Ta-doped Σ13 (431)[-111] symmetric tilt grain boundary in bcc Mo, substitutional at the most compressed Mo site, one solute per 1.01 nm² | r2SCAN (remark: this method missed its lab check) | solute binding energy relative to a substitutional site in bulk Mo, negative if bound 0.48 eV